DFT (r2SCAN) run on Sr2MgGa3Al4 in P-4m2 finished: absorption of a small sphere in water (400 to 700 nm) = 9.9 μm²/μm³, absorption of a small sphere in water (700 to 1350 nm) = 4.9 μm²/μm³
DFT (r2SCAN) run on HfRhPdGa in I4̄m2, #119 finished: absorption of a small sphere in water (400 to 700 nm) = 10 μm²/μm³, absorption of a small sphere in water (700 to 1350 nm) = 3.9 μm²/μm³